orthorhombic La<sub>2</sub>Fe<sub>2</sub>CoPtB<sub>4</sub> in C222, #21, +0.75% uniaxial deformation along [001] / DFT-r2SCAN / distance from B to its farthest first-shell neighbor: 2.119 angstrom / average strain perpendicular to the loading direction: -0.176 %
trigonal Hf<sub>2</sub>NbSe<sub>3</sub>Te<sub>3</sub> in P3m1, #156, (0001) biaxial strain, ε = -2% / r²SCAN+rVV10 / density of states within about 0.2 eV of the Fermi energy: 0.404 states/eV per atom / total energy per atom referenced to zero strain: 9.018 meV per atom / mean in-plane stress (negative in compression): -2.770 GPa